First-principles data

HSE06 predicts that B$_{2}$NP (1 0 0) [No. 115] (10.1 Å thick) has an EA of 4.63 eV.